First-principles data

Task: estimate the r2SCAN+SOC result for a (0001)-oriented Rb2KAs surface [P63/mmc] (slab thickness = 10.7 Å).
Answer: electron affinity 1.55 eV